Relaxed structures from a DFT study of a Si vacancy near the interface of Al2O3 on Si(001)

They can include metastable forms and reference structures, such as a clean host or a free molecule. Learned potentials proposed many of the starting structures, and made any amorphous part.

A periodic cell (Al54H4O93Si103, charge -1, net moment 1 μB), relaxed in r2SCAN:
254
Lattice="10.8885 0 0 0 10.8885 0 0.0498 0.3116 31.9149" pbc="T T T"
O 9.991 1.794 0.038
O 4.15 7.192 0.057
Si 6.048 10.462 0.367
Si 0.286 5.333 0.479
Si 5.171 5.991 0.516
Si 2.627 3.285 0.626
Si 3.13 8.338 0.641
Si 7.837 8.856 0.579
Si 10.774 0.509 0.662
Si 6.789 1.731 1.034
Si 1.429 7.063 1.721
Si 6.914 7.047 1.767
Si 1.559 1.598 1.896
Si 9.552 9.818 1.852
Si 9.766 4.249 1.976
Si 4.107 4.478 1.95
Si 4.401 9.756 1.952
Si 5.623 2.961 2.891
Si 8.204 0.48 2.989
Si 8.324 5.687 3.117
Si 0.094 8.421 3.11
Si 2.964 0.248 3.188
Si 0.183 2.905 3.321
Si 2.741 5.802 3.268
Si 5.653 8.358 3.304
Si 6.927 4.291 4.415
Si 4.313 1.66 4.467
Si 9.649 7.071 4.519
Si 1.503 9.767 4.482
Si 6.995 9.876 4.491
Si 9.609 1.576 4.554
Si 1.487 4.356 4.622
Si 4.193 7.067 4.609
Si 0.123 0.215 5.867
Si 5.593 0.271 5.885
Si 2.912 2.977 5.883
Si 8.27 2.98 5.877
Si 5.575 5.639 5.855
Si 0.094 5.708 5.93
Si 2.829 8.435 5.921
Si 8.315 8.469 5.874
Si 1.495 1.597 7.22
Si 6.927 7.054 7.207
Si 6.94 1.614 7.279
Si 4.236 4.32 7.272
Si 9.62 4.333 7.269
Si 1.482 7.057 7.287
Si 4.202 9.797 7.257
Si 9.685 9.766 7.275
Si 2.822 0.236 8.627
Si 8.312 0.235 8.629
Si 0.111 2.946 8.604
Si 5.565 2.964 8.643
Si 2.857 5.673 8.624
Si 8.268 5.702 8.621
Si 5.557 8.397 8.602
Si 0.124 8.409 8.651
Si 4.188 1.592 9.976
Si 9.65 1.591 10.025
Si 1.474 4.306 9.97
Si 6.923 4.326 10.002
Si 4.212 7.029 10.004
Si 9.633 7.059 9.992
Si 6.938 9.746 9.976
Si 1.468 9.762 10.028
Si 5.58 0.244 11.31
Si 2.808 2.92 11.34
Si 0.104 5.679 11.316
Si 0.093 0.212 11.422
Si 8.245 2.939 11.381
Si 5.595 5.684 11.391
Si 2.826 8.37 11.367
Si 8.271 8.388 11.388
Si 4.245 9.755 12.637
Si 4.223 4.246 12.659
Si 9.603 4.356 12.672
Si 1.441 6.997 12.731
Si 1.462 1.584 12.769
Si 6.886 1.555 12.785
Si 6.961 7.027 12.813
Si 9.581 9.747 12.807
Si 2.909 0.165 14.031
Si 10.888 2.992 14.029
Si 2.867 5.576 13.978
Si 5.502 2.918 14.144
Si 0.043 8.329 14.126
Si 5.576 8.47 14.072
Si 8.192 0.204 14.235
Si 8.321 5.621 14.198
Si 4.201 7.017 15.242
Si 1.487 4.237 15.341
Si 1.498 9.716 15.335
Si 9.536 1.701 15.5
Si 6.887 4.233 15.533
Si 4.136 1.533 15.552
Si 9.643 6.995 15.65
Si 6.807 9.733 15.691
Si 0.504 0.639 16.375
Si 2.18 2.329 16.569
Si 5.734 5.941 16.634
Si 2.714 8.17 16.605
Si 0.549 5.842 16.733
Si 8.013 8.142 17.003
Si 5.607 0.463 17.09
Si 7.99 2.737 17.061
O 1.605 7.052 17.122
O 6.884 6.96 17.264
O 6.982 1.401 17.518
H 0.191 0.342 17.804
H 4.955 5.392 17.764
O 3.603 8.723 17.823
O 2.146 2.378 18.237
O 0.446 5.073 18.178
O 8.549 8.766 18.385
O 8.338 3.324 18.504
O 5.189 0.388 18.73
Al 1.576 0.848 19.277
Al 0.977 3.63 19.26
O 1.435 10.026 19.304
Al 7.011 0.857 19.425
Al 3.715 8.226 19.473
O 8.768 0.572 19.623
O 0.308 2.033 19.707
O 2.406 4.648 19.689
O 5.409 7.557 19.66
O 5.311 4.682 19.846
Al 1.106 6.042 19.777
O 7.883 5.55 19.908
O 2.214 7.461 20.01
Al 8.629 9.586 19.951
Al 6.217 6.085 20.117
O 10.655 7.209 20.126
Al 7.674 3.717 20.187
O 6.575 2.275 20.324
O 6.894 10.115 20.3
Al 4.399 0.206 20.425
Al 0.823 8.773 20.39
O 2.846 1.041 20.52
O 0.103 4.699 20.523
Al 3.833 4.394 20.638
Al 9.821 1.529 20.669
O 4.26 9.393 20.686
Al 9.119 6.541 20.756
O 10.13 9.598 20.854
Al 5.996 8.701 20.974
O 8.055 8.042 21.11
O 9.073 3.059 21.221
O 4.087 2.986 21.679
O 5.234 0.685 21.918
O 6.098 6.529 21.86
O 10.584 0.871 22.093
Al 2.682 1.928 22.061
Al 5.822 2.456 22.095
O 6.912 3.996 22.081
O 3.387 5.471 22.064
Al 10.477 4.325 22.169
O 1.335 9.173 22.161
O 1.445 3.203 22.267
O 9.072 5.606 22.292
Al 10.576 9.968 22.572
O 6.173 9.088 22.746
Al 4.644 6.412 22.822
O 7.35 1.612 22.93
Al 8.158 8.376 22.921
Al 6.637 10.884 22.938
Al 8.31 3.061 23.015
Al 2.153 4.627 23.028
Al 7.201 5.506 23.144
O 0.695 5.575 23.076
O 9.95 8.239 23.228
O 3.942 7.904 23.3
O 8.307 10.149 23.29
O 2.077 0.952 23.382
O 10.053 3.091 23.517
Al 2.382 8.7 23.455
Al 0.305 1.664 23.651
O 5.276 2.663 24.012
Al 10.841 6.912 23.998
O 7.619 7.088 24.012
O 5.45 5.492 24.056
O 7.908 4.268 24.345
Al 4.937 9.137 24.297
O 10.651 10.78 24.294
O 2.945 4.012 24.451
O 5.721 10.773 24.535
O 1.407 7.785 24.626
O 3.183 9.773 24.661
Al 4.704 4.122 24.762
Al 9.029 10.471 24.905
Al 2.141 0.387 25.135
Al 5.064 1.366 25.149
O 0.99 1.956 25.404
O 10.197 6.041 25.398
Al 8.807 4.958 25.649
Al 7.335 7.595 25.708
O 5.64 8.2 25.658
O 3.426 1.512 25.755
O 8.434 9.031 25.764
Al 2.263 3.089 25.925
O 8.538 0.681 26.197
Al 1.876 8.318 26.287
O 1.365 10.114 26.439
O 4.422 4.25 26.541
O 1.778 4.843 26.537
O 7.653 5.993 26.489
O 5.848 1.97 26.627
O 3.372 7.325 26.777
O 9.752 4.111 26.893
Al 0.209 5.611 26.97
Al 3.305 5.595 27.122
O 0.684 7.402 27.241
Al 7.316 1.303 27.259
Al 5.086 7.976 27.407
Al 8.144 9.597 27.464
O 7.174 8.136 27.726
O 2.659 2.842 27.802
Al 4.677 2.78 27.757
Al 0.323 10.795 27.761
O 9.863 9.615 28.015
Al 9.548 2.872 28.103
Al 7.519 6.421 28.241
O 6.955 10.748 28.173
O 5.559 6.409 28.261
O 4.556 9.32 28.298
O 10.544 1.445 28.398
O 7.854 2.481 28.419
O 9.331 6.762 28.606
Al 10.555 8.012 28.57
O 0.452 5.113 28.727
O 4.341 1.244 28.775
O 3.246 5.201 28.91
O 1.739 10.843 28.895
Al 2.609 1.457 28.976
Al 1.844 4.111 29.031
O 5.524 3.652 29.088
Al 5.337 10.625 29.051
O 7.845 5.068 29.436
Al 4.944 5.295 29.466
Al 9.722 5.294 29.692
O 9.802 3.452 29.757
Al 7.181 3.457 29.856
O 0.562 8.468 29.917
O 1.599 2.592 29.978
Al 10.778 2.037 30.317
Al 1.376 9.864 30.365
O 5.649 10.702 30.738
O 0.399 0.309 31.037
O 5.54 5.544 31.044
H 8.308 8.78 31.11
O 10.261 6.009 31.172
O 2.716 9.636 31.378
O 7.139 2.848 31.533
H 3.536 3.036 31.456
O 1.567 4.639 31.835

A periodic cell (Al54H4O93Si103, charge -1, net moment 1 μB), relaxed in r2SCAN:
254
Lattice="10.8885 0 0 0 10.8885 0 0.0498 0.3116 31.9149" pbc="T T T"
O 10.081 1.941 0.014
O 4.198 7.352 0.153
Si 7.989 9.121 0.388
Si 0.34 5.421 0.476
Si 5.209 6.109 0.523
Si 10.788 0.635 0.679
Si 2.659 3.335 0.676
Si 3.269 8.579 0.719
Si 1.506 7.192 1.743
Si 6.931 7.294 1.682
Si 6.2 0.947 1.864
Si 9.575 9.903 1.881
Si 1.558 1.668 1.957
Si 9.791 4.419 2.015
Si 4.16 4.526 1.97
Si 4.494 10.053 2.156
Si 5.457 2.917 3.116
Si 8.252 5.807 3.089
Si 0.075 8.457 3.145
Si 8.085 0.24 3.228
Si 0.094 2.943 3.332
Si 2.718 5.806 3.281
Si 5.616 8.406 3.347
Si 2.85 0.301 3.355
Si 6.888 4.333 4.431
Si 9.601 7.102 4.549
Si 9.505 1.608 4.578
Si 1.428 4.369 4.646
Si 4.147 7.086 4.623
Si 1.414 9.786 4.576
Si 4.159 1.694 4.681
Si 6.925 9.751 4.726
Si 0.019 0.245 5.918
Si 8.211 3.026 5.919
Si 5.519 5.656 5.883
Si 5.523 0.275 5.996
Si 2.783 3.022 6.021
Si 0.048 5.731 5.951
Si 8.291 8.402 6.025
Si 2.789 8.451 5.963
Si 1.388 1.606 7.303
Si 6.89 1.645 7.332
Si 4.18 4.357 7.33
Si 9.581 4.353 7.309
Si 6.87 7.012 7.298
Si 1.437 7.072 7.321
Si 4.14 9.793 7.337
Si 9.63 9.787 7.354
Si 2.752 0.242 8.679
Si 8.255 0.26 8.687
Si 0.037 2.963 8.675
Si 5.51 2.987 8.688
Si 2.806 5.702 8.678
Si 8.224 5.683 8.689
Si 0.09 8.426 8.697
Si 5.508 8.394 8.663
Si 4.134 1.603 10.007
Si 1.427 4.32 10.012
Si 9.592 7.07 10.027
Si 6.889 9.756 10.019
Si 9.592 1.602 10.089
Si 6.879 4.318 10.061
Si 4.164 7.038 10.063
Si 1.424 9.766 10.086
Si 5.53 0.256 11.342
Si 2.763 2.929 11.371
Si 8.195 2.94 11.441
Si 0.061 5.694 11.353
Si 5.556 5.691 11.432
Si 2.785 8.38 11.418
Si 8.233 8.4 11.42
Si 0.049 0.219 11.466
Si 4.184 4.248 12.684
Si 9.565 4.366 12.704
Si 4.208 9.765 12.671
Si 1.428 1.59 12.8
Si 6.842 1.553 12.823
Si 1.402 7.004 12.77
Si 6.928 7.036 12.842
Si 9.545 9.749 12.843
Si 10.861 3.004 14.049
Si 2.837 5.581 13.999
Si 2.872 0.167 14.06
Si 5.548 8.481 14.093
Si 5.462 2.923 14.164
Si 8.288 5.631 14.225
Si 10.897 8.334 14.163
Si 8.162 0.206 14.26
Si 4.169 7.027 15.252
Si 1.467 4.238 15.358
Si 1.462 9.722 15.369
Si 9.513 1.71 15.508
Si 6.846 4.244 15.541
Si 4.118 1.527 15.565
Si 9.62 6.988 15.681
Si 6.792 9.728 15.708
Si 0.47 0.649 16.402
Si 2.166 2.324 16.569
Si 5.701 5.954 16.643
Si 2.689 8.175 16.622
Si 0.535 5.836 16.755
Si 7.968 2.755 17.044
Si 7.997 8.14 17.021
Si 5.606 0.459 17.084
O 1.586 7.051 17.154
O 6.863 6.958 17.278
O 6.981 1.405 17.506
H 0.16 0.366 17.834
H 4.905 5.418 17.766
O 3.612 8.729 17.814
O 2.166 2.368 18.236
O 0.452 5.052 18.194
O 8.549 8.769 18.397
O 8.311 3.352 18.481
O 5.207 0.376 18.718
Al 1.615 0.838 19.281
Al 1.046 3.614 19.259
O 1.481 10.016 19.278
Al 7.039 0.875 19.401
Al 3.747 8.241 19.464
O 8.798 0.598 19.611
O 2.487 4.652 19.619
O 5.444 7.586 19.625
O 0.358 2.027 19.738
O 5.408 4.681 19.816
Al 1.158 6.037 19.751
O 7.92 5.596 19.863
Al 8.66 9.627 19.946
O 2.255 7.456 19.993
Al 6.259 6.124 20.069
O 10.69 7.201 20.091
Al 7.644 3.753 20.156
O 6.587 2.275 20.308
O 6.913 10.149 20.293
Al 0.863 8.765 20.361
Al 4.461 11.078 20.41
O 2.913 1.029 20.486
Al 3.904 4.403 20.581
O 0.239 4.675 20.552
Al 9.836 1.564 20.669
Al 9.119 6.622 20.703
O 4.297 9.385 20.696
O 10.181 9.622 20.828
Al 6.041 8.707 20.97
O 8.077 8.094 21.085
O 9.073 3.105 21.165
O 4.154 3.003 21.615
O 6.124 6.56 21.819
O 5.243 0.692 21.928
Al 2.838 1.879 22.045
O 3.417 5.463 22.015
O 10.562 0.902 22.127
Al 5.862 2.456 22.072
O 6.935 4.016 22.058
Al 10.42 4.448 22.13
O 1.39 9.144 22.117
O 9.07 5.679 22.229
O 1.542 3.103 22.333
Al 10.663 9.975 22.553
O 6.24 9.1 22.739
Al 4.668 6.411 22.782
O 7.381 1.628 22.896
Al 8.2 8.402 22.907
Al 8.339 3.076 22.98
Al 2.179 4.619 22.985
O 0.726 5.586 23.036
Al 6.689 10.892 22.954
Al 7.223 5.53 23.117
O 9.991 8.231 23.172
O 2.149 0.888 23.298
O 3.988 7.908 23.275
O 8.383 10.165 23.292
O 10.09 3.2 23.424
Al 2.421 8.695 23.435
Al 0.475 1.881 23.458
O 5.258 2.644 23.963
O 5.485 5.491 24.01
Al 10.899 6.939 23.967
O 7.659 7.105 23.99
O 7.951 4.294 24.308
Al 4.964 9.128 24.296
O 10.87 10.608 24.291
O 2.979 4.056 24.425
O 5.725 10.768 24.513
O 1.463 7.769 24.611
Al 4.739 4.121 24.723
O 3.187 9.743 24.673
Al 9.203 10.429 24.869
Al 2.004 0.34 25.046
Al 4.966 1.331 25.079
O 0.97 2.026 25.249
O 10.244 6.1 25.364
Al 8.88 4.983 25.598
O 5.698 8.196 25.645
O 3.34 1.481 25.677
Al 7.397 7.605 25.688
O 8.506 9.042 25.779
Al 2.276 3.077 25.861
O 8.666 0.776 25.97
Al 1.937 8.32 26.272
O 5.798 1.898 26.535
O 4.48 4.237 26.499
O 1.847 4.85 26.534
O 7.725 6 26.465
O 1.4 10.098 26.473
O 9.915 4.142 26.775
O 3.432 7.323 26.768
Al 0.275 5.623 26.931
Al 7.368 1.287 26.971
Al 3.389 5.589 27.104
O 0.744 7.402 27.252
Al 5.141 7.969 27.395
Al 8.206 9.545 27.49
O 2.669 2.82 27.739
Al 4.709 2.766 27.694
O 7.211 8.12 27.735
Al 0.384 10.73 27.802
O 7.944 2.596 27.939
Al 9.673 2.827 27.885
O 7.047 10.798 28.025
O 9.906 9.582 28.06
O 5.603 6.384 28.23
Al 7.561 6.399 28.219
O 10.622 1.415 28.31
O 4.639 9.339 28.26
O 9.367 6.751 28.619
Al 10.625 7.975 28.611
O 4.357 1.255 28.717
O 0.482 5.096 28.706
Al 2.629 1.458 28.946
Al 1.89 4.102 28.941
O 3.322 5.153 28.881
Al 5.414 10.68 28.946
O 1.774 10.834 28.946
O 5.611 3.626 28.994
O 7.861 5.02 29.389
Al 5.031 5.251 29.45
Al 7.349 3.292 29.49
O 9.742 3.384 29.594
Al 9.747 5.245 29.653
O 1.607 2.613 29.929
O 0.635 8.474 29.949
Al 10.779 2.06 30.268
Al 1.39 9.9 30.432
O 5.768 10.777 30.638
O 7.359 1.995 30.675
O 0.35 0.336 31.058
O 5.487 5.628 31.051
O 10.296 5.946 31.143
H 8.649 8.764 31.107
O 2.75 9.797 31.444
Si 6.833 0.707 31.528
H 3.515 3.032 31.495
O 1.607 4.691 31.902

A periodic cell (Al54H4O93Si103), relaxed in r2SCAN:
254
Lattice="10.8885 0 0 0 10.8885 0 0.0498 0.3116 31.9149" pbc="T T T"
O 10.05 1.897 0.085
O 4.149 7.219 0.056
Si 6.052 10.456 0.354
Si 0.346 5.378 0.461
Si 5.165 6.008 0.501
Si 2.658 3.297 0.622
Si 3.142 8.371 0.64
Si 7.861 8.872 0.56
Si 10.78 0.563 0.671
Si 6.759 1.736 1.007
Si 1.45 7.097 1.75
Si 6.92 7.066 1.738
Si 9.555 9.85 1.844
Si 1.602 1.599 1.891
Si 4.123 4.493 1.951
Si 4.423 9.766 1.966
Si 9.972 4.413 2.153
Si 5.618 2.959 2.89
Si 8.186 0.477 2.996
Si 8.283 5.691 3.126
Si 0.09 8.448 3.108
Si 2.977 0.243 3.2
Si 2.753 5.808 3.272
Si 5.663 8.349 3.305
Si 0.218 2.843 3.358
Si 6.921 4.265 4.431
Si 4.318 1.656 4.477
Si 9.673 7.077 4.524
Si 1.508 9.77 4.492
Si 6.993 9.867 4.501
Si 9.586 1.559 4.575
Si 1.5 4.382 4.641
Si 4.202 7.068 4.617
Si 0.123 0.208 5.877
Si 5.594 0.265 5.895
Si 2.907 2.961 5.891
Si 8.271 2.978 5.898
Si 5.574 5.633 5.861
Si 0.093 5.71 5.949
Si 2.833 8.433 5.928
Si 8.304 8.453 5.881
Si 1.488 1.59 7.234
Si 6.924 7.042 7.221
Si 6.938 1.605 7.29
Si 4.23 4.317 7.276
Si 9.619 4.332 7.285
Si 1.489 7.059 7.299
Si 4.201 9.794 7.266
Si 9.687 9.751 7.278
Si 2.819 0.229 8.635
Si 8.311 0.222 8.634
Si 0.109 2.941 8.616
Si 5.559 2.956 8.648
Si 2.856 5.667 8.633
Si 8.265 5.696 8.636
Si 5.553 8.391 8.61
Si 0.124 8.403 8.661
Si 4.184 1.586 9.984
Si 9.648 1.58 10.031
Si 1.473 4.301 9.979
Si 6.917 4.318 10.01
Si 4.21 7.022 10.012
Si 9.632 7.055 10.001
Si 6.936 9.737 9.982
Si 1.466 9.757 10.037
Si 5.577 0.236 11.314
Si 2.804 2.913 11.347
Si 0.101 5.673 11.322
Si 0.09 0.204 11.43
Si 8.24 2.928 11.385
Si 5.591 5.677 11.398
Si 2.822 8.361 11.373
Si 8.268 8.383 11.396
Si 4.242 9.746 12.64
Si 4.216 4.24 12.664
Si 9.599 4.348 12.674
Si 1.437 6.99 12.739
Si 6.882 1.546 12.79
Si 1.458 1.578 12.775
Si 6.958 7.02 12.819
Si 9.577 9.74 12.814
Si 2.904 0.155 14.032
Si 10.884 2.986 14.034
Si 2.861 5.567 13.986
Si 5.495 2.91 14.143
Si 0.036 8.319 14.133
Si 5.572 8.463 14.075
Si 8.188 0.197 14.24
Si 8.317 5.614 14.201
Si 4.193 7.012 15.245
Si 1.482 4.228 15.35
Si 1.49 9.709 15.336
Si 4.133 1.522 15.548
Si 9.531 1.697 15.503
Si 6.878 4.228 15.527
Si 9.639 6.984 15.659
Si 6.805 9.725 15.692
Si 0.495 0.63 16.378
Si 2.178 2.314 16.568
Si 5.726 5.935 16.635
Si 2.704 8.164 16.608
Si 0.544 5.83 16.749
Si 8.008 8.135 17.01
Si 5.606 0.454 17.085
Si 7.978 2.738 17.056
O 1.598 7.043 17.125
O 6.879 6.951 17.261
O 6.979 1.396 17.509
H 0.183 0.326 17.805
H 4.948 5.382 17.762
O 3.598 8.723 17.819
O 2.161 2.36 18.233
O 0.443 5.061 18.195
O 8.54 8.761 18.392
O 8.309 3.335 18.497
O 5.189 0.38 18.72
Al 1.583 0.835 19.285
Al 1.011 3.616 19.257
O 1.439 10.013 19.301
Al 7.012 0.863 19.418
Al 3.715 8.229 19.471
O 8.769 0.58 19.616
O 5.411 7.565 19.643
O 0.316 2.03 19.694
O 2.444 4.642 19.657
O 5.346 4.669 19.846
Al 1.122 6.028 19.79
O 7.884 5.569 19.898
O 2.219 7.453 20.009
Al 8.626 9.603 19.951
Al 6.218 6.098 20.102
O 10.658 7.187 20.131
Al 7.639 3.733 20.179
O 6.566 2.269 20.327
O 6.887 10.13 20.304
Al 0.824 8.761 20.387
Al 4.416 11.085 20.417
O 2.864 1.031 20.511
Al 3.855 4.388 20.626
O 0.183 4.661 20.56
Al 9.818 1.554 20.655
Al 9.097 6.58 20.747
O 4.264 9.387 20.689
O 10.131 9.592 20.848
Al 6.001 8.698 20.976
O 8.041 8.064 21.111
O 9.057 3.08 21.201
O 4.097 2.987 21.671
O 6.084 6.541 21.846
O 5.217 0.688 21.929
O 10.589 0.882 22.071
Al 2.743 1.88 22.073
Al 5.822 2.456 22.093
O 6.904 4.004 22.081
O 3.374 5.453 22.057
Al 10.425 4.365 22.167
O 1.338 9.164 22.153
O 9.059 5.634 22.275
O 1.47 3.11 22.367
Al 10.593 9.982 22.561
O 6.175 9.091 22.75
Al 4.626 6.413 22.808
O 7.338 1.619 22.934
Al 8.158 8.391 22.926
Al 6.631 10.885 22.946
Al 8.298 3.066 23.01
Al 2.142 4.603 23.03
Al 7.188 5.518 23.14
O 0.686 5.56 23.08
O 9.949 8.245 23.22
O 3.937 7.911 23.289
O 8.305 10.162 23.301
O 2.119 0.878 23.364
O 10.039 3.114 23.49
Al 2.375 8.7 23.456
Al 0.367 1.732 23.571
O 5.262 2.671 24.013
O 5.447 5.507 24.045
Al 10.84 6.918 23.99
O 7.621 7.094 24.007
O 7.905 4.282 24.343
Al 4.932 9.13 24.3
O 10.684 10.782 24.276
O 2.947 4.063 24.48
O 5.701 10.773 24.534
O 1.401 7.78 24.624
O 3.163 9.728 24.719
Al 4.713 4.137 24.763
Al 9.069 10.46 24.897
Al 2.113 0.379 25.121
Al 5.046 1.367 25.142
O 0.996 1.984 25.346
O 10.205 6.053 25.402
Al 8.81 4.973 25.643
O 3.41 1.506 25.74
Al 7.35 7.606 25.702
O 5.654 8.206 25.656
O 8.476 9.016 25.757
Al 2.272 3.081 25.907
O 8.541 0.623 26.234
Al 1.896 8.35 26.267
O 4.446 4.261 26.546
O 7.665 6.01 26.495
O 1.35 10.141 26.451
O 5.842 1.962 26.622
O 1.779 4.826 26.61
O 3.384 7.335 26.763
O 9.753 4.13 26.895
Al 0.207 5.645 26.976
Al 3.329 5.611 27.107
Al 7.31 1.302 27.257
O 0.701 7.43 27.251
Al 5.096 7.994 27.399
Al 8.159 9.634 27.437
O 7.182 8.167 27.718
O 2.678 2.824 27.777
Al 4.688 2.786 27.755
Al 0.317 10.822 27.764
O 9.868 9.641 28.035
Al 9.544 2.892 28.097
Al 7.525 6.456 28.239
O 6.953 10.761 28.191
O 5.571 6.431 28.263
O 4.546 9.328 28.295
O 10.558 1.484 28.394
O 7.851 2.495 28.402
O 9.334 6.795 28.63
Al 10.564 8.04 28.576
O 0.432 5.138 28.743
O 4.346 1.256 28.793
Al 1.844 4.124 28.911
O 3.257 5.207 28.892
O 1.727 10.862 28.917
Al 2.613 1.47 28.978
Al 5.334 10.629 29.043
O 5.534 3.659 29.09
O 7.84 5.097 29.441
Al 4.95 5.303 29.449
Al 9.714 5.316 29.692
Al 7.197 3.474 29.838
O 9.766 3.468 29.764
O 1.603 2.645 29.951
O 0.537 8.48 29.96
Al 10.791 2.097 30.321
Al 1.341 9.894 30.378
O 5.622 10.675 30.743
O 0.366 0.361 31.04
O 5.522 5.553 31.041
H 8.33 8.787 31.097
O 10.233 5.974 31.219
O 2.671 9.678 31.417
O 7.151 2.87 31.534
H 3.551 3.033 31.452
O 1.601 4.669 31.866
